Computed values

[DFT-PBEsol] O-deficient, Nd-doped monoclinic ZrO2 (P21/c), 6.25% of cation sites holding Nd and 1.56% of O sites empty for charge neutrality, epitaxial constraint: polar phase (111), biaxial strain +2%, orientation of lowest energy for this phase, 1 SQS, Zr30Nd2O63 (remark: not checked against measurements): shortest edge of the pseudocubic cell = 4.994 Å, middle edge of the pseudocubic cell = 5.148 Å, longest edge of the pseudocubic cell = 5.351 Å
[B2GP-PLYP-D3(BJ)//ωB97X-D3(BJ)] electron-impact ion-pair formation from gas-phase WF5(NiPr2) yielding WF5⁻ and rearranged NiPr2⁺ (remark: not checked against measurements): thermochemical threshold energy at 0 K = 5.65 eV
[r2SCAN+rVV10] polar orthorhombic (Pca21) HfO2 with Ba on 3.12% of the cation sites and Mo on 3.12% of the cation sites, stress-free, one quasi-random Hf30BaMoO64 cell, single domain, axis 1 the long one and 3 along the polarization as counted from fluorite (remark: not checked against measurements): elastic constant C44 = 91 GPa, elastic constant C55 = 86 GPa, elastic constant C66 = 126 GPa
[DFT-r2SCAN] interstitial H near SiO2 on polar Al0.25Ga0.75N faces, depth 2.6 Å in Al0.25Ga0.75N from interface 2 (N-polar (000-1) Al0.25Ga0.75N/SiO2), q = +1: bonded to 1 N, q = -1: bonded to 3 Al (remark: one site in one model; one charge is only metastable; the H stays a proton, with its electrons on the stack's own atoms; the same calculation in HSE06 missed its lab check): transition level above valence band of Al0.25Ga0.75N (+1/0) = 3.16 eV
[r2SCAN on r2SCAN+rVV10 geometries] dried a-SiO2 with strained, exposed Si atoms and 1.4 free OH groups per nm², C atom (in C2H8NSi; bonded to 3 H and N; one of 2 alike) of reacted SiH3(NMe2) (split into C2H8NSi (on O) and H (on Si)), 0.69 nm⁻² coverage (remark: one small patch, and a learned potential made the glass; the surface is metastable, as it has a lower form; other products may be lower): Bader charge of C (ground state) = 0.34 e, Bader charge of C (with the core hole, counting its charge) = -0.73 e, adsorbate's gain of Bader electrons with the core hole (which overstates the charge transfer) = 0.09, range of the initial-state C 1s shifts over the like atoms (highest less lowest) = 0.10 eV
[PBEsol ΔSCF on r2SCAN+rVV10 geometries] hydroxyl-covered monoclinic HfO2(-111) with OH densities of 2.3 nm⁻² (terminal) and 2.3 nm⁻² (bridging), C atom (in C12H29N3Ta; bonded to N and 3 C) of the adsorbed product of the step O-H* + Ta(NtBu)(NEt2)3 → O-Ta(NtBu)(NEt2)2* + HNEt2, 0.76 nm⁻² coverage (remark: not checked against measurements; the product may have lower forms): core-level C 1s binding-energy shift (relative to C bonded to N and 3 C in gaseous Ta(NtBu)(NEt2)3) = -0.20 eV
[PBEsol on r2SCAN geometries] ZrB2 (P6/mmm), interstitial Ir (remark: not checked against measurements; may not be converged with the cell's size; it pushes an atom of B off its site): solution energy (against bulk Ir) = 7.99 eV
[r2SCAN on r2SCAN+rVV10 geometries] Pca2_1 HfO2 (100) slab in vacuum (6 cation layers), Ps ∥ c, clean 1×2 surface supercell, 1 Y_Hf and 1 H_i per 51 Å² cell, placed in cation layer 2 (remark: not checked against measurements; includes a move of the H to the surface): solution energy (taking up bixbyite Y2O3 and H2O and giving off monoclinic HfO2) = -0.745 eV per Y, change on doping in the vacuum-level step (face near the dopants minus far face) = -1.57 eV
[PW6B95-D3(BJ)//ωB97X-D3(BJ)] the reactant complex of the gas-phase protolysis Ti(CH3O)F3 + CH3OH → Ti(CH3O)2F2 + HF, singlet (remark: not checked against measurements): enthalpy at 298 K relative to the separated reactants = -46.9 kJ/mol
[DFT-r2SCAN] amorphous In-Ga-Zn oxide (In:Ga:Zn = 3:2:1), O atom (bonded to 1 Ga and 3 Zn; 3.53 Å from the defect) at interstitial H (charge +1; as a hydroxyl; nearest metals Zn at 2.3 Å, In at 2.4 Å, In at 2.6 Å, In at 2.7 Å and In at 3.5 Å) (remark: such values missed their lab check; a learned potential made the glass): quadrupole coupling C_Q of ¹⁷O = 4.17 MHz, field-gradient asymmetry η = 0.88
[r2SCAN+rVV10//rev-vdW-DF2] the reaction CNH2* → NH2* + C* on Al/Cu-terminated η2-CuAl(001) (axes b < c < a) (remark: the same calculation in rev-vdW-DF2 missed its lab check): activation barrier from the adsorbed reactant = 0.81 eV
[DFT-r2SCAN] HfZrO4 (Pc), La–La complex (La_Hf–La_Zr), ferroelectric orthorhombic phase with alternating (001) planes of Hf and Zr, q = 0 (remark: such values missed their lab check): initial-state O 1s binding-energy shift from the perfect crystal (one atom 4.5 Å from the defect's centre) = 0.07 eV, initial-state O 1s binding-energy shift from the perfect crystal (one atom 5.1 Å from the defect's centre) = 3.13 eV
[HSE06 ΔSCF on r2SCAN+rVV10 geometries] bare β-Ga2O3(010), Ga atom (in C2H6Ga; bonded to 2 C, and to 2 O of the surface) of reacted GaMe3 (split into C2H6Ga (on O) and CH3 (on Ga)), coverage 0.73 per nm² (remark: its lab check passed, but had no case like this; the surface is metastable, as it has a lower form; its calibration, in a metal, may not carry over; other products may be lower): core-level Ga 2p3/2 binding energy (from the vacuum level of the adsorbate-free surface, calibrated to one measured line) = 1122.94 eV
[r2SCAN+rVV10] triclinic Ge4SeS3 (P-1), Cu-on-Ge substitution (Cu_Ge), ordered alloy, host site 2i (neighbors: 2 × S, 1 × Se, ⟨d⟩ = 2.48 Å): unpaired electrons (charge 0) = 1, unpaired electrons (charge -1) = 0.0, unpaired electrons (charge -3) = 0.0, local moment on the Cu atom (charge 0, in its PAW sphere) = 0.19 μB
[ωB97M-V/C-PCM//B3LYP-D4] the aqueous cleavage of the Sn-O bond of Sn(OH)F2-OSn(OH)3 (a cluster model of SnO2) by HCl, 3 further explicit waters, etchant at 1 mol/L, its parts already together, a path on which the metal first binds the new group (remark: this method missed its lab check; the change with temperature is unreliable; the metal has fewer neighbors than in many solids, so may react far more easily than its film; the metal may hold too few waters; ωB97M-V's barriers on metals are below measured ones; forms with a further bridge, which can be much lower, were left out): log10 of the Eyring rate per bond in s⁻¹ (80 °C, 1 mol/L of preassociated etchant) = 3.5
[RPBE] Fe at the Ru(0001)/TiN(111) coincidence interface with Ti-terminated TiN, area per solute 1.01 nm², supercell with 16:13 surface cells, rotation angle 13.9°, in-plane strains in TiN of 0.3% and 0.3% (remark: not checked against measurements; an idealized interface, with no sites tried inside the TiN): segregation energy from a substitutional site in bulk Ru (negative if bound) (most stable site) = -0.21 eV